Crystal, Space group, System, Method, Remark, Result
Ti2N, P42/mnm, "anti-rutile-type structure, in tension along [100], other stresses relaxed", r²SCAN, -, transverse strain ε_⊥ orthogonal to [010] and the load under an applied tensile strain of 30% -4.8 %; transverse strain ε_⊥ orthogonal to [010] and the load under an applied tensile strain of 32.5% -5.0 %; transverse strain ε_⊥ orthogonal to [010] and the load under an applied tensile strain of 35% -5.1 %; transverse strain ε_⊥ orthogonal to [010] and the load under an applied tensile strain of 37.5% -5.2 %
"hydroxylated monoclinic HfO2(001), with 7.6 bridging OH per nm²", -, "N atom (bonded to 2 C, and to Hf of the surface) of intact adsorbed pyridine, coverage 0.95 per nm²", r2SCAN ΔSCF on r2SCAN+rVV10 geometries, "its lab check passed, but had no case like this", "N 1s BE (vs. E_vac of the adsorbate-free surface, one-point calibration to experiment) 404.92 eV"
near-interfacial Na_i defect in a SiO2/Si3N4 stack, -, "4.4 Å into the amorphous Si3N4 from interface 2, bonded to 4 N at charge +1, bonded to 4 N at charge -1", HSE06, one site in one model, "integrated spin density in charge state -1 0.00 μB; length of the shortest bond formed by the Na atom, with N, charge state -1 2.276 Å; intrinsic atomic orbital (IAO) partial charge of Na in charge state -1 0.80 e"
wurtzite ZnO, P63mc, "Ag on Zn's site next to a vacancy of O, charge 0, spin 1/2, about Cs symmetry, nucleus: Zn with 3 O at 1.94 to 1.95 Å, 2.77 Å from the atom with the most spin, mean of 2 alike", HSE06, this charge is never the stable one, ⁶⁷Zn electric quadrupole coupling e²qQ/h 34.5 MHz; η 0.06; ∫(ρ↑ − ρ↓) dV over the atom's Voronoi cell 0.139 electrons; s contribution to the site's PAW-sphere spin magnetisation 0.017 electrons; p-orbital spin population in the atom's PAW sphere 0.029 electrons; atomic d spin population ρ_d (PAW sphere) 0.009 electrons
"slab model of the monoclinic ZrO2 (-111) surface (P21/c, free-standing, 6 cation layers)", -, "bare, doped with 2 Sm for Zr and 1 O vacancy per 44 Å² cell, dopants in the second cation layer", one-shot HSE06 on r2SCAN+rVV10 orbitals and geometries, not checked against measurements; includes a move of the O vacancy to the surface; the k-mesh can miss a band edge; 4f levels left out, "dopant-side surface ionization potential 7.33 eV; ionization energy (IE) on the side opposite the dopants 7.59 eV; electron affinity (E_vac − E_C), near-dopant face 2.10 eV; electron affinity (EA) at the face farther from the dopants 2.36 eV; calculated band gap E_g (counting any surface states) 5.2 eV"
bare anatase TiO2(101), -, "reaction TiCl4 → TiCl3* + Cl* (dissociative adsorption), 1.16 nm² cell", r2SCAN+rVV10, charges from the smooth valence density, total Bader charge of the incoming gas-phase atoms at the transition state -0.08 e; net Bader charge on the gas-derived atoms with the products adsorbed -0.03 e
H2O(ads) on Cl-precovered Mo(110) with an Cl areal density of 5.3 × 10^14 cm⁻², -, 1.12 nm² cell, rev-vdW-DF2, -, "net Bader charge of the adsorbate 0.02 e; work function change upon adsorption, ΔΦ -0.25 eV; wavenumber of the stiffest harmonic adsorbate mode 3527 cm-1"
WSi2, I4/mmm, "Nb migration by the vacancy mechanism, on W's site, paired with a vacancy of W", r²SCAN, not checked against measurements; a structure wasn't relaxed in its final electronic state; an upper bound; activation energies built on it missed their lab check, "in-plane migration barrier, (001) plane 7.09 eV; upper-bound activation energy for migration in three dimensions 9.86 eV; highest saddle-point energy for solute jumps, relative to the most stable solute–vacancy pair 6.42 eV"
alpha-quartz silicon(IV) oxide, -, "Zr_{Si}–N_{O} pair, charge +2, spin 1/2, about C1 symmetry", HSE06, -, combined contribution of all nitrogen atoms to the net spin magnetisation 0.61 electrons; combined contribution of all oxygen atoms to the net spin magnetisation 0.37 electrons; combined contribution of all silicon atoms to the net spin magnetisation 0.01 electrons; combined contribution of all zirconium atoms to the net spin magnetisation 0.01 electrons
β-gallium sesquioxide, -, "Fe_{Ga}–C_{O} pair, charge +3, spin 2, on the Ga site with 6 O at a mean 2.00 Å and the O site with 3 Ga at a mean 1.87 Å, about Cs symmetry, nucleus: O with 3 Ga at 1.93 to 2.03 Å and 1 Fe at 1.97 Å, 1.97 Å from the atom with the most spin, mean of 2 alike", r2SCAN on HSE06 geometries, "the sign means little, as η is near 1", ¹⁷O NQCC -1.51 MHz
LaLuO3 with the perovskite structure, -, "(111) film at -2% biaxial strain, space group P21/c", DD-PBE0 on r2SCAN+rVV10 geometries, not checked against measurements; 4f levels left out, calculated band gap E_g 6.9 eV
a-InGaZnO (In:Ga:Zn = 1:3:6), -, "O atom (bonded to 1 In and 3 Zn; 2.99 Å from the defect) at an O vacancy with one H 4.2 Å away (charge -1; as H on metal; the missing O was bonded to 1 Ga and 3 Zn; the metals nearest to the vacant site are Zn at 1.4 Å, Zn at 1.4 Å, Zn at 1.6 Å, Zn at 3.4 Å and Zn at 3.4 Å)", LAK on r2SCAN geometries, "such values missed their lab check; a learned potential made the glass; metals trap two of the electrons, and in HSE06 such forms are almost never as stable as charge +1; the sign means little, as η is near 1", ¹⁷O quadrupole coupling C_Q (eQV_zz/h) -1.78 MHz
gallium monoarsenide, #216, "ordered alloy with N substituting for 1 of 8 As atoms, neutral Ga8As7N cell of symmetry F-43m, in tension along [111], other stresses relaxed", r²SCAN, the structure may change to another form before the highest stress, stored elastic energy at 6.6% elongation 32.2 meV/atom; stored elastic energy at 9.1% elongation 49.0 meV/atom; stored elastic energy at 11.6% elongation 71.7 meV/atom; stored elastic energy at 14.1% elongation 99.5 meV/atom; stored elastic energy at 16.6% elongation 131.2 meV/atom; stored elastic energy at 19.1% elongation 165.0 meV/atom
MoI4 adsorbate on a tetragonal MoSi2(112) slab with Si termination and a pre-existing Cl adlayer of 8.1 atoms nm⁻², -, 1.24 nm² cell, rev-vdW-DF2, "the layer has a lower arrangement that the search missed; may include a further rebuilding of the surface; a rough estimate, and no saddle; the path's top lies elsewhere", "energy barrier for the molecule to penetrate the adlayer, relative to the gas phase 0.63 eV"
platinum, #225, "[11-2]-oriented open step edge on the (111) face, unreconstructed, one layer high", RPBE on rescaled PBEsol geometries, the same calculation in r2SCAN+rVV10 missed its lab check, "step energy per unit length relative to that of the close-packed B step (triangular microfacet), as a ratio 1.76; isolated-step energy per unit length (extrapolated from terrace widths of 5.5 to 13.8 Å) 90.5 meV/Å"
BAs, F-43m, "O on As's site at the coherent twin boundary on (111), a rotation twin, charge +1", PBEsol on rescaled r2SCAN geometries (VASP), not checked against measurements; uncertain by about 0.005 eV from the potential step across the fault, "dopant segregation energy at the site closest to the fault plane, taken from the side of the polar fault with the lower dopant energy, negative values meaning segregation is favored -0.004 eV"
4H-SiC, P63mc, "S on C's site next to Ti on Si's site, 4H polytype, charge 0, spin 1, on the quasi-cubic site of C and the quasi-cubic site of Si, about C3v symmetry, nucleus: C with 3 Si at 1.81 to 1.83 Å and 1 Ti at 2.06 Å, 2.06 Å from the atom with the most spin, mean of 3 alike", PBEsol on HSE06 geometries, -, isotropic HFCC for ¹³C -5.34 MHz; dipolar ¹³C hyperfine coupling constant T (A∥ = a_iso + 2T) 1.49 MHz; ∫(ρ↑ − ρ↓) dV over the atom's Voronoi cell 0.040 electrons
c-elemental silicon, -, "Li_{i}–Pt_{Si} pair, in its lowest form at each charge", r²SCAN, the spin is unsure, "defect relaxation volume in charge state +1 at E_F = E_VBM 4.2 Å³; trace of the relaxation volume tensor for q = +1, E_F at the CBM 1.4 Å³; biaxial strain coefficient of the defect formation energy ((001) plane, tensile positive), lowest value over all orientations, charge state +1, Fermi energy at the valence-band edge -109 meV/%; largest (most positive) strain derivative of the formation energy among defect orientations, (001) biaxial tension, charge state +1, Fermi level at the valence band maximum 6 meV/%; strain sensitivity of the defect formation energy under [110] uniaxial tensile stress, signed minimum over orientations (q = +1, Fermi level at VBM) -131 meV/%; maximum strain derivative of the defect formation energy over orientations, uniaxial tension along [110], charge state +1, Fermi level at the VBM 30 meV/%"
rhombohedral lanthanum aluminium oxide, -, "point defect Hf_{Al}, in the growth that favours it most, with chemical potentials relative to the elements of -0.7 eV for Hf and -0.43 eV for Al", r2SCAN with HSE06 band edges, not checked against measurements, defect formation energy at the valence band maximum (q = +1) -3.02 eV; formation energy (E_F = E_g/2) -0.36 eV
bare W(110), -, "O atom (bonded to C, and to W of the surface) of intact adsorbed W(CO)6, coverage 0.88 per nm²", r2SCAN ΔSCF on r2SCAN+rVV10 geometries, "its lab check passed, but had no case like this; partly dissociated, with a bond stretched by over 18%; at best metastable, as a reacted form is lower", "O 1s BE (vs. E_F, one-point calibration to experiment) 531.02 eV"
"N-covered Ru(10-10) at a coverage of 4.4 N atoms/nm², starting from the clean surface", -, 0.92 nm² cell, r2SCAN+rVV10, r2SCAN+rVV10's magnetism here may be an artefact, "q_Ru from Bader analysis before modification, averaged over surface Ru that will bond to 1 added N -0.04 e; avg. Bader partial charge, surface Ru carrying 1 added N, after modification 0.27 e; initial mean bond distance to back-bonded Ru neighbors, intact bonds, for surface Ru that takes up 1 added N 2.633 Å; average length of the unbroken Ru–Ru back bonds after surface modification, for surface Ru atoms with 1 added N attached 2.658 Å"
ordered Hf0.5Zr0.5O2, #7, "Sc_{Hf}–F_{O} pair, polar orthorhombic phase, Hf and Zr in alternate (001) planes, charge -1, spin 1/2, on the O site with 2 Hf and 1 Zr at a mean 2.11 Å, about C1 symmetry, nucleus: Zr with 7 O at 2.02 to 2.30 Å, 3.52 Å from the atom with the most spin", HSE06, "hardly checked against measurements for such a metal; much of the isotropic part may be the PAW potential's error; the isotropic part is numerically unsure by about 3 MHz; the orbital term is left out, and may be large; the isotropic part lacks core polarization", isotropic component of the ⁹¹Zr hyperfine tensor -7.90 MHz
elementary step Ir(CO)2* + * → Ir(CO)* + CO* on Ir(100), -, -, harmonic transition-state theory on RPBE//rev-vdW-DF2, DFT didn't follow the whole path, "log₁₀ of the forward rate constant k_f (s⁻¹) at 200 °C 10.6; log₁₀ of the forward rate constant k_f (s⁻¹) at 300 °C 10.9; log₁₀ of the forward rate constant k_f (s⁻¹) at 400 °C 11.2; log10 k_b (s⁻¹ per site, unit coverages) at 300 °C 9.1"
Mn substituting for Al at the Σ7 (321)[-111] symmetric tilt grain boundary in CsCl-type NiAl, -, one solute atom per 0.92 nm², PBEsol, not checked against measurements, "Rice-Wang change in work of separation per solute atom, solute at its most stable site on either fracture surface (negative if embrittling) 0.34 eV"
Os2Al3, #139, "O at a vacancy of Os near Os on Al's site, replacing one 4e Al atom", r²SCAN, -, relaxation volume V_rel calculated with a supercell of 245 lattice sites 3.1 Å³; minimum interatomic distance between the defect atom and Al 1.78 Å; Bader charge of the O defect atom -1.79 e
surface-hydroxylated α-Al2O3(0001) with bridge-bonded OH at an areal density of 15.3 nm⁻², -, "band of the bend of OH bonded to two Al (mixed with the symmetric N-C stretch of CH3 bonded to N; rock of CH3 bonded to N; the higher in wavenumber of 2 such; one mode per cell) at the reacting site before the step O-H* + O-SiMe2(NMe2)* → (O)2SiMe2* + HNMe2 (earlier: SiMe2(NMe2)2 binds at O-H and loses NMe2 as HNMe2), 1.4 nm² cell", rev-vdW-DF2, such values missed their lab check in r2SCAN+rVV10, band position (harmonic approximation) 1001 cm-1
bare β-Si3N4(10-10), -, "surface Si atom (bonded to 4 N; 0.6 Å below the adsorbate-free surface's top heavy atom; one of 3 alike) beside intact adsorbed HNMe2, coverage 0.76 per nm²", r2SCAN on r2SCAN+rVV10 geometries, a bond of the surface opens, "Q_Bader of Si (ground state) 2.99 e; final-state partial charge on Si from Bader analysis, including the charge of the core hole 2.78 e; full span of initial-state Si 2p3/2 XPS shifts within the set of like atoms (highest − lowest) 0.19 eV"
amorphous Al2O3 on amorphous SiO2, -, O atom (bonded to 3 Al at 1.78 to 1.88 Å; 2.5 Å from the defect's centre; 3.1 Å into the amorphous Al2O3 from the interface) at an O vacancy (charge 0; 3.7 Å into the amorphous Al2O3 from the interface) in a stack, HSE06, one small model of the interface, IAO partial charge on O in the ground state -0.89 e
hexagonal gallium mononitride, -, "F_{N}–Be_{Ga} pair, net spin 1 μB at charge 0 and 0 μB at charge -1", HISS, one charge is never the lowest (negative U); such values missed their lab check, vertical electron photoionization energy of the defect in charge state -1 2.18 eV; vertical emission energy for radiative hole capture at charge state -1 1.87 eV
2H-aluminium nitride, -, "Ca_{Al}–C_{N} pair, charge -1, spin 1/2, about C3v symmetry, nucleus: N with 4 Al at 1.87 to 1.90 Å, 2.86 Å from the atom with the most spin, mean of 3 alike", r2SCAN on HSE06 geometries, -, C_Q(¹⁴N) 0.21 MHz; ∫(ρ↑ − ρ↓) dV over the atom's Voronoi cell 0.045 electrons
amorphous Ga-Zn oxide (Ga:Zn = 1:5), -, "Zn atom (neighbours O at 1.93, 1.99, 2.03 and 2.05 Å; nearest metal Zn at 2.79 Å; 2.67 Å from the defect) at an O vacancy holding one H (charge 0; as H on metal; the missing O was bonded to 1 Ga and 2 Zn; nearest metals Zn at 1.8 Å, Zn at 2.1 Å, Zn at 2.7 Å, Ga at 2.7 Å and Zn at 2.8 Å)", r²SCAN, a learned potential made the glass; this form is never the stable one in HSE06, atomic s spin population ρ_s in the PAW sphere 0.003 electrons; p-orbital spin population in the atom's PAW sphere 0.002 electrons; n_d↑ − n_d↓ in the atom's PAW sphere 0.003 electrons
MgO, Fm-3m, "Fe migration by the interstitial mechanism, path: the lowest for long-range travel, charge 0", HSE06, a rival form or path lies close; the supercell may bias an open shell's anisotropy; not checked against measurements, "dE_m/dε for in-plane biaxial strain, (001) plane (ε > 0 in tension, min. over orientations) -57 meV/%; biaxial strain sensitivity of the activation energy for migration, (001) plane, tension positive, signed maximum over orientations 52 meV/%; minimum strain derivative of the migration barrier over orientations, uniaxial stress along [110] (tensile strain positive) -59 meV/%; upper limit over orientations of the slope of hopping barrier versus tensile strain, uniaxial loading along [110] 35 meV/%"